r²SCAN+U predicts that NiCoFeO4 (Imma) has a C44 of 94.3 GPa, a C55 of 98.8 GPa and a C66 of 58.0 GPa.
r2SCAN predicts that AgPdO<sub>3</sub> (#65) has a C44 of 12.5 GPa, a C55 of 42.0 GPa and a C66 of 95.1 GPa.
r2SCAN gives Ca2Rh4Sn3Ge (P-4m2) a C11 of 132 GPa, a C12 of 90.4 GPa, a C13 of 99.7 GPa, a C33 of 143 GPa, a C44 of 24.8 GPa and a C66 of 34.8 GPa.
r²SCAN+rVV10 gives Ba<sub>2</sub>CuZn (#194) a C11 of 29.7 GPa, a C12 of 22.2 GPa, a C13 of 6.7 GPa, a C33 of 14.9 GPa and a C44 of 3.9 GPa.
r2SCAN predicts that TaRhIrPt (#47) has a C11 of 478 GPa, a C12 of 231 GPa, a C13 of 225 GPa, a C22 of 481 GPa, a C23 of 217 GPa and a C33 of 478 GPa.
r2SCAN predicts that LiSrC<sub>3</sub>O<sub>3</sub>N<sub>3</sub> (#15) has a C11 of 150 GPa, a C12 of 57.2 GPa, a C13 of 36.6 GPa, a C22 of 179 GPa, a C23 of 25.4 GPa and a C33 of 74.3 GPa.
r2SCAN gives Cu<sub>2</sub>Au<sub>2</sub>Ga (#15) a C44 of 28.7 GPa, a C55 of 24.5 GPa, a C66 of 35.8 GPa, a C15 of -17.7 GPa, a C25 of 4.6 GPa and a C35 of 14.4 GPa.
r2SCAN gives Ba2ZnB6O12 (P-1) a C24 of -6.9 GPa, a C25 of 1.3 GPa, a C26 of -2.2 GPa, a C34 of -2.3 GPa, a C35 of -4.0 GPa and a C36 of -0.9 GPa.
r²SCAN+rVV10 predicts that SrCuScTe3 (P21/m) has a C11 of 54.2 GPa, a C12 of 28.1 GPa, a C13 of 36.3 GPa, a C22 of 96.9 GPa, a C23 of 24.8 GPa and a C33 of 71.5 GPa.
r2SCAN gives Sr<sub>2</sub>AgAl<sub>7</sub> (#99) a C11 of 105 GPa, a C12 of 37.6 GPa, a C13 of 39.2 GPa, a C33 of 118 GPa, a C44 of 48.4 GPa and a C66 of 41.0 GPa.
r2SCAN predicts that Dy<sub>2</sub>Ni<sub>2</sub>Sn (#127) has a C11 of 143 GPa, a C12 of 65.8 GPa, a C13 of 79.0 GPa, a C33 of 120 GPa, a C44 of 47.3 GPa and a C66 of 42.8 GPa.
r2SCAN gives sternbergite (AgFe<sub>2</sub>S<sub>3</sub>) a C11 of 86.7 GPa, a C12 of 41.1 GPa, a C13 of 29.1 GPa, a C22 of 73.4 GPa, a C23 of 23.5 GPa and a C33 of 39.5 GPa.